Relaxed structures from a DFT study of Ca in place of Zn at the 180° domain wall on (21-30) in wurtzite ZnO

They can include metastable forms and reference structures, such as a clean host or a free molecule. Learned potentials proposed many of the starting structures, and made any amorphous part.

The defect with the wall at one place (CaO108Zn107), relaxed in r2SCAN+rVV10:
216
Lattice="10.3901 0 0 0 8.5351 0 -0.0003 3.0373 28.6637" pbc="T T T"
O 2.867 0.247 0.386
O 8.061 0.246 0.387
Zn 4.894 0.259 0.398
Zn 10.089 0.261 0.395
O 0.271 2.068 0.746
Zn 2.298 2.053 0.754
O 5.463 2.069 0.751
Zn 7.49 2.052 0.754
O 2.867 5.741 1.459
Zn 4.891 5.745 1.476
O 8.059 5.74 1.458
Zn 10.085 5.747 1.467
O 0.292 7.568 1.785
Zn 2.264 7.561 1.778
O 5.485 7.568 1.793
Zn 7.457 7.561 1.778
O 2.888 2.689 2.497
Zn 4.857 2.69 2.494
O 8.081 2.69 2.497
Zn 10.051 2.691 2.485
O 0.292 4.513 2.84
Zn 2.263 4.516 2.844
Zn 7.454 4.515 2.842
O 5.484 4.513 2.857
O 2.885 8.177 3.544
O 8.079 8.177 3.544
Zn 10.048 8.181 3.543
Zn 4.853 8.181 3.553
O 0.289 1.468 3.888
Zn 2.259 1.466 3.901
O 5.483 1.471 3.905
Zn 7.452 1.465 3.9
O 2.887 5.126 4.605
Zn 4.855 5.127 4.617
O 8.079 5.126 4.604
Zn 10.048 5.132 4.59
O 0.289 6.955 4.939
Zn 2.261 6.955 4.947
Zn 7.455 6.956 4.946
O 5.484 6.957 4.954
Zn 10.053 2.076 5.643
O 2.889 2.076 5.657
Zn 4.859 2.077 5.664
O 8.081 2.078 5.657
O 0.295 3.902 5.973
Zn 2.265 3.904 6.009
O 5.482 3.905 6.019
Zn 7.451 3.904 6.003
O 2.888 7.563 6.708
Zn 4.858 7.565 6.714
O 8.082 7.565 6.707
Zn 10.054 7.565 6.697
O 0.292 0.853 7.041
Zn 2.262 0.855 7.062
O 5.487 0.857 7.071
Zn 7.458 0.857 7.063
Zn 10.047 4.518 7.716
O 2.894 4.513 7.766
Zn 4.863 4.514 7.783
O 8.077 4.515 7.763
O 0.292 6.334 8.089
Zn 2.263 6.339 8.109
O 5.483 6.348 8.122
Zn 7.45 6.343 8.105
O 2.89 1.462 8.821
Zn 4.859 1.468 8.828
O 8.088 1.465 8.823
Zn 10.062 1.467 8.799
O 0.3 3.298 9.097
Zn 2.267 3.29 9.17
O 5.489 3.291 9.19
Zn 7.456 3.29 9.165
O 2.889 6.947 9.871
O 8.083 6.95 9.867
Zn 10.055 6.921 9.851
Zn 4.858 6.955 9.886
O 0.303 8.738 10.161
Zn 2.271 8.775 10.232
O 5.486 8.783 10.239
Zn 7.454 8.773 10.222
Zn 10.065 3.933 10.842
O 2.911 3.905 10.927
O 8.089 3.918 10.926
Zn 4.877 3.904 10.962
O 0.272 5.738 11.278
Zn 2.303 5.721 11.262
O 5.458 5.733 11.278
Zn 7.481 5.737 11.261
Zn 10.086 9.372 11.886
O 2.89 9.389 11.973
Zn 4.91 9.42 11.99
O 8.06 9.393 11.971
O 0.324 2.627 12.091
Zn 2.305 2.668 12.315
Zn 7.512 2.676 12.31
O 5.507 2.694 12.37
O 2.341 6.333 13.13
Zn 0.312 6.421 13.127
Zn 5.475 6.357 13.137
O 7.5 6.365 13.118
Zn 2.891 8.152 13.498
O 4.917 8.165 13.502
Zn 8.107 8.163 13.503
O 10.137 8.24 13.489
Ca 0.043 3.259 14.16
O 2.34 3.275 14.176
Zn 5.58 3.297 14.233
O 7.697 3.284 14.202
Zn 2.942 5.085 14.514
O 4.934 5.107 14.54
Zn 8.073 5.204 14.559
O 10.028 5.359 14.581
Zn 0.332 8.714 15.3
O 7.475 8.736 15.254
O 2.308 8.773 15.252
Zn 5.507 8.764 15.253
Zn 2.941 2.077 15.577
O 4.931 2.08 15.603
Zn 8.067 2.01 15.688
O 10.015 1.905 15.815
Zn 0.351 5.739 16.346
O 2.322 5.714 16.288
Zn 5.498 5.732 16.326
O 7.465 5.725 16.342
Zn 2.918 7.549 16.667
Zn 8.127 7.544 16.684
O 10.091 7.536 16.732
O 4.887 7.561 16.673
Zn 0.345 2.639 17.449
O 2.317 2.661 17.36
Zn 5.495 2.68 17.395
O 7.462 2.681 17.415
Zn 2.913 4.5 17.715
O 4.883 4.51 17.728
Zn 8.127 4.501 17.726
O 10.103 4.486 17.723
O 2.298 8.157 18.428
Zn 5.523 8.163 18.432
O 7.492 8.169 18.435
Zn 0.325 8.171 18.468
Zn 2.922 9.984 18.785
O 4.891 9.986 18.793
Zn 8.123 9.992 18.806
O 10.089 9.983 18.863
Zn 0.324 5.112 19.488
O 2.296 5.112 19.476
Zn 5.529 5.116 19.482
O 7.5 5.116 19.485
Zn 2.927 6.938 19.834
O 4.899 6.942 19.838
Zn 8.121 6.945 19.84
O 10.091 6.933 19.858
O 2.309 10.602 20.547
Zn 5.522 10.602 20.549
Zn 0.339 10.607 20.597
O 7.492 10.604 20.561
Zn 2.931 3.899 20.885
O 4.901 3.899 20.888
Zn 8.123 3.897 20.893
O 10.094 3.901 20.903
Zn 0.333 7.553 21.608
O 2.305 7.553 21.593
Zn 5.527 7.555 21.595
O 7.497 7.556 21.599
Zn 2.933 9.379 21.952
O 4.903 9.381 21.955
Zn 8.125 9.381 21.959
O 10.096 9.374 21.98
O 2.307 4.508 22.645
Zn 5.53 4.508 22.647
Zn 0.336 4.512 22.657
O 7.5 4.51 22.651
Zn 2.934 6.335 23
O 4.904 6.335 23.002
Zn 8.128 6.336 23.003
O 10.098 6.335 23.013
Zn 0.338 9.994 23.73
O 2.31 9.993 23.711
Zn 5.531 9.994 23.713
O 7.502 9.994 23.717
Zn 2.938 3.287 24.046
Zn 8.132 3.287 24.049
O 4.907 3.289 24.052
O 10.102 3.289 24.057
Zn 0.341 6.949 24.764
O 2.311 6.944 24.758
Zn 5.535 6.948 24.757
O 7.504 6.944 24.761
Zn 2.941 8.768 25.11
O 4.909 8.771 25.117
Zn 8.134 8.768 25.113
O 10.102 8.77 25.126
Zn 0.338 3.9 25.817
O 2.309 3.902 25.804
Zn 5.532 3.899 25.814
O 7.503 3.902 25.807
Zn 2.938 5.724 26.167
O 4.907 5.725 26.163
Zn 8.131 5.724 26.169
O 10.101 5.724 26.165
Zn 0.338 9.391 26.887
O 2.31 9.383 26.87
Zn 5.53 9.389 26.882
O 7.502 9.383 26.872
Zn 2.905 11.207 27.185
O 4.929 11.211 27.201
Zn 8.098 11.206 27.186
O 10.123 11.21 27.2
O 2.332 6.347 27.91
O 7.523 6.346 27.911
Zn 0.304 6.363 27.905
Zn 5.496 6.361 27.906
Zn 2.902 8.156 28.263
O 4.929 8.168 28.275
Zn 8.092 8.155 28.262
O 10.12 8.167 28.271

The defect with the wall at one place (CaO108Zn107), relaxed in r2SCAN+rVV10:
216
Lattice="10.3901 0 0 0 8.5351 0 -0.0003 3.0373 28.6637" pbc="T T T"
O 2.867 0.246 0.387
O 8.061 0.246 0.387
Zn 4.894 0.259 0.399
Zn 10.089 0.261 0.396
O 0.271 2.068 0.747
Zn 2.298 2.053 0.756
O 5.463 2.069 0.752
Zn 7.49 2.052 0.755
O 2.866 5.741 1.458
Zn 4.89 5.745 1.474
O 8.059 5.741 1.456
Zn 10.084 5.748 1.466
O 0.291 7.568 1.787
Zn 2.264 7.561 1.78
O 5.484 7.569 1.794
Zn 7.456 7.561 1.777
O 2.886 2.689 2.499
Zn 4.856 2.691 2.495
O 8.08 2.689 2.498
Zn 10.05 2.691 2.487
O 0.291 4.513 2.838
Zn 2.261 4.516 2.842
Zn 7.453 4.516 2.838
O 5.483 4.514 2.856
O 2.883 8.177 3.547
O 8.077 8.177 3.544
Zn 10.046 8.181 3.544
Zn 4.851 8.181 3.554
O 0.287 1.468 3.89
Zn 2.257 1.466 3.903
O 5.481 1.471 3.905
Zn 7.45 1.465 3.9
O 2.885 5.128 4.604
Zn 4.852 5.129 4.613
O 8.076 5.128 4.6
Zn 10.046 5.134 4.588
O 0.287 6.956 4.942
Zn 7.452 6.957 4.946
Zn 2.259 6.956 4.952
O 5.481 6.958 4.956
Zn 10.05 2.075 5.646
O 2.886 2.075 5.66
Zn 4.856 2.077 5.665
O 8.078 2.077 5.658
O 0.292 3.902 5.969
Zn 2.261 3.905 6.005
O 5.479 3.906 6.014
Zn 7.447 3.904 5.996
O 2.884 7.564 6.713
Zn 4.854 7.567 6.715
O 8.079 7.566 6.707
Zn 10.052 7.567 6.7
O 0.289 0.855 7.046
Zn 2.259 0.857 7.067
O 5.484 0.859 7.073
Zn 7.456 0.858 7.065
Zn 10.042 4.52 7.709
O 2.89 4.516 7.761
Zn 4.858 4.516 7.775
O 8.072 4.518 7.755
O 0.289 6.333 8.092
Zn 2.261 6.34 8.118
O 5.477 6.348 8.125
Zn 7.446 6.345 8.106
O 2.886 1.465 8.828
Zn 4.857 1.467 8.832
O 8.085 1.467 8.826
Zn 10.061 1.467 8.808
O 0.296 3.303 9.09
Zn 2.263 3.298 9.167
O 5.483 3.296 9.183
Zn 7.45 3.294 9.153
Zn 10.046 6.923 9.846
O 2.878 6.941 9.883
O 8.076 6.949 9.865
Zn 4.847 6.959 9.883
O 0.295 8.737 10.169
Zn 2.262 8.773 10.229
O 5.481 8.784 10.242
Zn 7.449 8.773 10.219
Zn 10.057 3.932 10.832
O 2.903 3.917 10.922
O 8.083 3.921 10.911
Zn 4.868 3.905 10.951
O 0.277 5.744 11.299
Zn 2.257 5.731 11.307
O 5.473 5.738 11.291
Zn 7.441 5.739 11.274
Zn 10.059 9.355 11.916
O 2.903 9.376 11.989
Zn 4.868 9.409 12.01
O 8.082 9.383 11.987
O 0.32 2.621 12.072
Zn 2.298 2.671 12.295
Zn 7.508 2.681 12.289
O 5.504 2.692 12.351
Zn 4.893 6.366 13.04
O 8.016 6.376 13.016
Zn 10.054 6.448 13.019
O 2.866 6.344 13.056
O 0.274 8.245 13.401
Zn 2.305 8.165 13.399
O 5.436 8.183 13.412
Zn 7.461 8.187 13.394
Ca 0.042 3.257 14.143
O 2.336 3.269 14.161
Zn 5.58 3.299 14.212
O 7.698 3.283 14.183
O 4.966 5.099 14.548
Zn 2.916 5.062 14.55
Zn 8.047 5.191 14.576
O 10.057 5.337 14.603
Zn 0.31 8.709 15.32
O 7.483 8.742 15.274
O 2.339 8.771 15.268
Zn 5.461 8.77 15.286
Zn 2.937 2.072 15.567
O 4.929 2.087 15.592
Zn 8.068 2.009 15.674
O 10.018 1.906 15.804
O 2.326 5.709 16.3
Zn 5.499 5.729 16.321
O 7.468 5.726 16.342
Zn 0.354 5.736 16.35
Zn 2.915 7.547 16.669
Zn 8.128 7.549 16.677
O 10.092 7.534 16.739
O 4.886 7.554 16.681
Zn 0.347 2.641 17.442
O 2.319 2.662 17.355
Zn 5.5 2.683 17.387
O 7.467 2.684 17.405
Zn 2.92 4.493 17.727
O 4.889 4.51 17.731
Zn 8.133 4.501 17.727
O 10.106 4.484 17.731
O 2.301 8.155 18.434
Zn 5.53 8.162 18.438
O 7.497 8.167 18.436
Zn 0.329 8.172 18.476
Zn 2.925 9.983 18.779
O 4.895 9.987 18.785
Zn 8.124 9.994 18.797
O 10.091 9.984 18.857
Zn 0.328 5.111 19.493
O 2.3 5.111 19.482
Zn 5.534 5.116 19.484
O 7.504 5.116 19.485
Zn 2.932 6.937 19.839
O 4.903 6.941 19.84
Zn 8.125 6.945 19.841
O 10.094 6.932 19.862
O 2.312 10.601 20.543
Zn 5.525 10.601 20.544
Zn 0.342 10.607 20.593
O 7.495 10.604 20.555
Zn 2.935 3.896 20.888
O 4.905 3.897 20.889
Zn 8.126 3.896 20.892
O 10.097 3.899 20.906
Zn 0.337 7.553 21.611
O 2.308 7.553 21.597
Zn 5.53 7.555 21.598
O 7.501 7.555 21.6
Zn 2.936 9.38 21.95
O 4.905 9.382 21.952
Zn 8.128 9.382 21.954
O 10.098 9.375 21.978
O 2.31 4.507 22.647
Zn 5.533 4.507 22.648
Zn 0.339 4.511 22.659
O 7.503 4.509 22.651
Zn 2.937 6.333 23.002
O 4.907 6.334 23.003
Zn 8.13 6.335 23.003
O 10.101 6.333 23.015
Zn 0.34 9.994 23.729
O 2.312 9.992 23.71
Zn 5.533 9.993 23.711
O 7.504 9.994 23.714
Zn 2.94 3.286 24.048
Zn 8.134 3.287 24.049
O 4.909 3.288 24.053
O 10.104 3.288 24.059
Zn 0.343 6.949 24.766
O 2.313 6.943 24.76
Zn 5.537 6.947 24.758
O 7.506 6.944 24.761
Zn 2.943 8.768 25.109
O 4.911 8.772 25.115
Zn 8.136 8.768 25.111
O 10.104 8.77 25.125
Zn 0.34 3.9 25.819
O 2.311 3.901 25.806
Zn 5.534 3.899 25.814
O 7.504 3.901 25.807
Zn 2.939 5.723 26.169
O 4.909 5.724 26.164
Zn 8.133 5.723 26.169
O 10.103 5.723 26.167
Zn 0.339 9.391 26.885
O 2.311 9.383 26.869
Zn 5.531 9.39 26.881
O 7.503 9.383 26.87
Zn 2.906 11.206 27.187
O 4.93 11.211 27.202
Zn 8.099 11.205 27.186
O 10.124 11.21 27.202
O 2.333 6.346 27.911
O 7.524 6.345 27.911
Zn 0.305 6.363 27.906
Zn 5.497 6.362 27.906
Zn 2.902 8.156 28.262
O 4.93 8.169 28.274
Zn 8.093 8.155 28.26
O 10.121 8.167 28.27

The defect with the wall at one place (CaO108Zn107), relaxed in r2SCAN+rVV10:
216
Lattice="10.3901 0 0 0 8.5351 0 -0.0003 3.0373 28.6637" pbc="T T T"
O 2.868 0.245 0.39
O 8.06 0.245 0.39
Zn 4.895 0.259 0.4
Zn 10.088 0.26 0.401
O 0.27 2.067 0.75
Zn 2.297 2.051 0.757
O 5.463 2.069 0.751
Zn 7.49 2.052 0.756
O 2.866 5.741 1.459
Zn 4.891 5.745 1.475
O 8.057 5.74 1.46
Zn 10.083 5.747 1.471
O 0.29 7.568 1.792
Zn 2.263 7.56 1.782
O 5.484 7.568 1.795
Zn 7.456 7.56 1.782
O 2.885 2.691 2.499
Zn 4.855 2.692 2.493
O 8.079 2.69 2.499
Zn 10.049 2.692 2.489
O 0.289 4.514 2.845
Zn 2.26 4.517 2.843
Zn 7.453 4.516 2.845
O 5.482 4.514 2.856
O 2.882 8.178 3.547
O 8.076 8.177 3.549
Zn 10.045 8.182 3.549
Zn 4.851 8.181 3.555
O 0.286 1.47 3.893
Zn 2.255 1.467 3.902
O 5.48 1.471 3.903
Zn 7.449 1.466 3.903
O 2.884 5.131 4.603
Zn 4.852 5.131 4.613
O 8.075 5.128 4.608
Zn 10.044 5.134 4.595
O 0.285 6.958 4.947
Zn 2.257 6.958 4.952
O 5.48 6.958 4.957
Zn 7.452 6.957 4.954
Zn 10.048 2.078 5.648
O 2.885 2.08 5.657
Zn 4.855 2.08 5.661
O 8.077 2.079 5.66
O 0.289 3.905 5.98
Zn 2.259 3.908 6.003
O 5.48 3.908 6.012
Zn 7.448 3.906 6.009
O 2.884 7.569 6.712
Zn 4.855 7.568 6.716
O 8.077 7.565 6.716
Zn 10.049 7.569 6.706
O 0.289 0.858 7.047
Zn 2.258 0.861 7.063
O 5.482 0.861 7.067
Zn 7.453 0.859 7.066
Zn 10.041 4.524 7.722
O 2.889 4.521 7.757
Zn 4.858 4.519 7.771
O 8.071 4.518 7.77
O 0.288 6.338 8.1
Zn 2.26 6.345 8.114
O 5.478 6.349 8.125
Zn 7.448 6.346 8.121
O 2.882 1.476 8.823
Zn 4.852 1.473 8.823
O 8.086 1.467 8.825
Zn 10.06 1.472 8.807
O 0.286 3.308 9.111
Zn 2.254 3.308 9.162
O 5.488 3.297 9.174
Zn 7.458 3.293 9.177
O 8.077 6.948 9.885
Zn 10.048 6.927 9.859
O 2.882 6.95 9.877
Zn 4.852 6.957 9.886
O 0.289 8.747 10.176
Zn 2.255 8.779 10.217
O 5.484 8.788 10.225
Zn 7.452 8.78 10.221
O 2.915 3.938 10.905
Zn 4.882 3.925 10.927
Zn 10.034 3.923 10.86
O 8.061 3.896 10.95
O 0.27 5.74 11.304
Zn 2.244 5.741 11.288
O 5.492 5.749 11.295
Zn 7.46 5.733 11.296
Zn 10.034 9.38 11.914
O 2.914 9.374 11.974
Zn 4.882 9.387 11.993
O 8.06 9.395 11.991
O 0.367 2.625 12.09
Zn 2.314 2.671 12.258
O 5.445 2.701 12.367
Zn 7.433 2.688 12.385
O 2.903 6.368 13.034
O 8.063 6.332 13.072
Zn 4.876 6.363 13.059
Zn 10.039 6.419 13.059
O 0.251 8.249 13.384
Zn 2.276 8.185 13.371
O 5.464 8.18 13.399
Zn 7.489 8.168 13.392
O 2.684 3.295 14.114
Zn 4.8 3.32 14.097
O 8.041 3.278 14.131
Ca 10.334 3.269 14.131
O 5.406 5.116 14.468
Zn 7.458 5.084 14.457
Zn 2.345 5.208 14.48
O 0.336 5.365 14.509
Zn 0.285 8.689 15.304
O 2.318 8.746 15.255
Zn 5.484 8.797 15.261
O 7.504 8.757 15.263
Zn 2.864 2.024 15.646
Zn 8.091 2.028 15.644
O 4.873 2.072 15.604
O 10.075 1.903 15.815
Zn 5.478 5.735 16.34
O 7.501 5.714 16.318
Zn 0.349 5.741 16.407
O 2.384 5.722 16.367
Zn 8.112 7.534 16.656
O 10.081 7.527 16.737
Zn 2.94 7.561 16.677
O 4.909 7.57 16.663
O 2.305 2.667 17.395
Zn 5.519 2.674 17.355
O 7.483 2.671 17.385
Zn 0.332 2.636 17.471
O 4.914 4.5 17.732
Zn 8.123 4.5 17.709
O 10.102 4.482 17.742
Zn 2.947 4.485 17.751
O 2.306 8.165 18.438
Zn 5.538 8.166 18.432
O 7.503 8.157 18.428
Zn 0.332 8.171 18.47
Zn 2.94 9.983 18.806
O 4.907 9.993 18.778
Zn 8.121 9.985 18.789
O 10.087 9.973 18.876
Zn 0.336 5.106 19.506
O 2.307 5.108 19.499
Zn 5.546 5.114 19.49
O 7.515 5.109 19.481
Zn 2.934 6.937 19.838
O 4.907 6.94 19.831
Zn 8.133 6.94 19.833
O 10.103 6.929 19.86
Zn 5.532 10.601 20.541
Zn 0.346 10.6 20.605
O 2.317 10.601 20.56
O 7.5 10.598 20.551
Zn 2.942 3.895 20.904
O 4.911 3.896 20.892
Zn 8.132 3.89 20.89
O 10.102 3.894 20.913
Zn 0.341 7.549 21.612
O 7.505 7.55 21.593
O 2.313 7.551 21.598
Zn 5.535 7.551 21.591
O 4.912 9.379 21.949
Zn 2.942 9.375 21.961
Zn 8.13 9.377 21.952
O 10.101 9.368 21.987
O 7.508 4.504 22.65
Zn 0.342 4.508 22.667
O 2.313 4.506 22.659
Zn 5.539 4.505 22.651
Zn 2.941 6.333 23.005
O 4.912 6.333 23
Zn 8.133 6.332 23
O 10.104 6.331 23.016
Zn 0.343 9.99 23.736
O 2.315 9.99 23.717
Zn 5.537 9.99 23.71
O 7.507 9.989 23.713
Zn 8.137 3.283 24.05
Zn 2.944 3.283 24.056
O 4.913 3.285 24.054
O 10.106 3.284 24.065
Zn 0.345 6.946 24.768
O 2.315 6.942 24.762
Zn 5.54 6.946 24.757
O 7.509 6.941 24.759
Zn 2.946 8.765 25.116
O 4.914 8.77 25.115
Zn 8.137 8.765 25.112
O 10.106 8.766 25.131
Zn 0.341 3.898 25.824
O 2.312 3.899 25.811
Zn 5.536 3.897 25.817
O 7.507 3.899 25.808
Zn 2.941 5.721 26.171
O 4.91 5.723 26.162
Zn 8.134 5.721 26.169
O 10.104 5.722 26.169
Zn 0.339 9.389 26.891
O 2.311 9.381 26.873
Zn 5.533 9.388 26.882
O 7.504 9.381 26.871
Zn 2.907 11.203 27.191
O 4.931 11.209 27.204
Zn 8.1 11.203 27.189
O 10.125 11.208 27.207
O 2.332 6.345 27.912
O 7.525 6.344 27.911
Zn 0.304 6.362 27.908
Zn 5.498 6.361 27.905
Zn 2.903 8.153 28.265
O 4.93 8.168 28.275
Zn 8.093 8.153 28.264
O 10.121 8.166 28.276

The defect with the wall at one place (CaO108Zn107), relaxed in r2SCAN+rVV10:
216
Lattice="10.3901 0 0 0 8.5351 0 -0.0003 3.0373 28.6637" pbc="T T T"
O 2.869 0.245 0.39
O 8.061 0.244 0.387
Zn 4.896 0.26 0.402
Zn 10.089 0.26 0.398
O 0.27 2.068 0.749
Zn 2.297 2.05 0.758
Zn 7.492 2.05 0.756
O 5.464 2.069 0.754
O 2.865 5.74 1.462
Zn 4.889 5.745 1.478
O 8.057 5.738 1.459
Zn 10.082 5.747 1.471
O 0.288 7.567 1.789
Zn 2.261 7.559 1.78
O 5.483 7.568 1.796
Zn 7.455 7.559 1.778
O 2.883 2.688 2.5
Zn 4.853 2.69 2.495
O 8.077 2.688 2.499
Zn 10.047 2.691 2.488
O 0.286 4.512 2.845
Zn 2.257 4.514 2.844
Zn 7.45 4.514 2.842
O 5.48 4.512 2.858
O 2.878 8.176 3.546
O 8.072 8.175 3.546
Zn 10.041 8.18 3.546
Zn 4.846 8.18 3.554
O 0.281 1.468 3.893
Zn 2.25 1.464 3.902
O 5.475 1.469 3.904
Zn 7.444 1.464 3.901
O 2.878 5.127 4.605
Zn 4.846 5.128 4.613
O 8.07 5.125 4.606
Zn 10.039 5.13 4.595
O 0.279 6.955 4.943
Zn 2.251 6.955 4.948
Zn 7.445 6.955 4.948
O 5.474 6.956 4.955
Zn 10.041 2.075 5.647
O 2.877 2.076 5.658
Zn 4.847 2.076 5.661
O 8.069 2.076 5.659
O 0.281 3.901 5.982
Zn 2.25 3.903 6.004
O 5.471 3.904 6.012
Zn 7.44 3.903 6.005
O 2.875 7.565 6.709
Zn 4.845 7.566 6.713
O 8.068 7.564 6.71
Zn 10.04 7.566 6.701
O 0.279 0.854 7.047
Zn 2.249 0.857 7.064
O 5.472 0.857 7.069
Zn 7.443 0.856 7.064
Zn 10.032 4.519 7.725
O 2.877 4.515 7.76
Zn 4.846 4.514 7.77
O 8.062 4.515 7.765
O 0.277 6.335 8.095
Zn 2.249 6.341 8.11
O 5.467 6.344 8.119
Zn 7.436 6.344 8.112
O 2.871 1.469 8.825
Zn 4.841 1.468 8.826
O 8.071 1.465 8.823
Zn 10.045 1.466 8.805
O 0.274 3.3 9.115
Zn 2.243 3.299 9.166
O 5.473 3.295 9.177
Zn 7.443 3.292 9.171
O 2.869 6.948 9.87
O 8.063 6.948 9.874
Zn 10.034 6.93 9.851
Zn 4.839 6.952 9.877
O 0.276 8.749 10.181
Zn 2.244 8.775 10.225
O 5.47 8.78 10.229
Zn 7.44 8.777 10.223
O 2.882 3.927 10.914
Zn 4.847 3.92 10.93
O 8.055 3.896 10.942
Zn 10.032 3.914 10.864
O 0.254 5.739 11.291
Zn 2.229 5.74 11.282
O 5.476 5.744 11.289
Zn 7.445 5.733 11.282
Zn 10.027 9.382 11.918
O 2.883 9.366 11.984
Zn 4.847 9.378 11.991
O 8.053 9.395 11.988
O 0.343 2.635 12.135
Zn 2.29 2.67 12.293
Zn 7.376 2.677 12.333
O 5.404 2.69 12.358
O 2.878 6.369 13.026
Zn 4.844 6.362 13.042
Zn 10.037 6.409 13.047
O 8.059 6.336 13.053
O 0.256 8.243 13.397
Zn 2.229 8.184 13.412
O 5.491 8.176 13.406
Zn 7.463 8.174 13.415
O 2.773 3.288 14.122
Zn 4.786 3.296 14.134
O 7.905 3.281 14.117
Ca 10.116 3.288 14.132
Zn 7.392 5.121 14.423
O 5.364 5.132 14.465
Zn 2.336 5.179 14.461
O 0.332 5.338 14.489
Zn 10.088 8.732 15.204
O 2.876 8.754 15.158
Zn 4.896 8.783 15.153
O 8.044 8.778 15.174
Zn 7.407 2.037 15.519
O 5.377 2.082 15.546
Zn 2.338 2.026 15.579
O 0.336 1.926 15.702
O 2.383 5.725 16.35
Zn 5.47 5.735 16.335
O 7.5 5.705 16.298
Zn 0.353 5.761 16.38
Zn 2.921 7.545 16.705
Zn 8.067 7.51 16.687
O 10.087 7.529 16.742
O 4.949 7.561 16.688
O 2.392 2.682 17.43
Zn 5.482 2.681 17.419
O 7.511 2.665 17.379
Zn 0.361 2.658 17.491
Zn 2.961 4.506 17.747
O 4.93 4.513 17.746
Zn 8.133 4.487 17.687
O 10.115 4.488 17.722
O 2.316 8.168 18.445
Zn 5.547 8.165 18.441
O 7.514 8.162 18.438
Zn 0.342 8.176 18.454
Zn 2.957 9.983 18.821
O 4.925 9.984 18.814
Zn 8.133 9.994 18.776
O 10.102 9.984 18.857
Zn 0.345 5.116 19.491
O 2.316 5.12 19.501
Zn 5.568 5.124 19.5
O 7.536 5.111 19.466
O 4.919 6.944 19.847
Zn 8.151 6.939 19.838
Zn 2.948 6.942 19.851
O 10.12 6.939 19.857
O 7.522 10.6 20.549
Zn 0.356 10.603 20.599
O 2.326 10.603 20.573
Zn 5.555 10.606 20.567
Zn 2.953 3.9 20.898
O 4.925 3.9 20.895
Zn 8.147 3.895 20.883
O 10.118 3.9 20.902
Zn 0.354 7.553 21.611
O 2.326 7.557 21.608
Zn 5.549 7.556 21.603
O 7.519 7.551 21.595
Zn 2.955 9.38 21.971
O 4.925 9.382 21.964
Zn 8.144 9.379 21.953
O 10.114 9.373 21.982
O 7.52 4.506 22.643
Zn 0.355 4.51 22.659
O 2.326 4.509 22.657
Zn 5.55 4.509 22.655
Zn 2.953 6.334 23.01
O 4.923 6.335 23.008
Zn 8.146 6.333 23.002
O 10.116 6.333 23.014
Zn 0.353 9.993 23.734
O 2.324 9.993 23.726
Zn 5.549 9.994 23.724
O 7.519 9.992 23.713
Zn 8.147 3.286 24.046
Zn 2.954 3.287 24.056
O 4.923 3.289 24.058
O 10.116 3.288 24.059
Zn 0.353 6.948 24.767
O 2.323 6.943 24.766
Zn 5.549 6.948 24.764
O 7.518 6.942 24.76
Zn 2.954 8.765 25.121
O 4.922 8.771 25.123
Zn 8.146 8.766 25.112
O 10.114 8.768 25.129
Zn 0.348 3.899 25.821
O 2.319 3.901 25.812
Zn 5.544 3.899 25.82
O 7.514 3.9 25.804
Zn 2.947 5.722 26.174
O 4.917 5.724 26.166
Zn 8.141 5.722 26.17
O 10.111 5.723 26.168
Zn 0.344 9.39 26.891
O 2.316 9.381 26.877
Zn 5.538 9.39 26.889
O 7.51 9.381 26.871
Zn 2.911 11.204 27.19
O 4.936 11.211 27.206
Zn 8.105 11.204 27.185
O 10.13 11.21 27.203
O 2.336 6.345 27.915
O 7.529 6.342 27.911
Zn 0.308 6.363 27.908
Zn 5.502 6.362 27.909
Zn 2.905 8.153 28.268
O 4.933 8.169 28.279
Zn 8.097 8.152 28.263
O 10.124 8.167 28.275
